Calculated properties

At the DFT (PBE) level, Ge6LuMn6 (P6/mmm) shows an E_form of -0.29 eV per atom.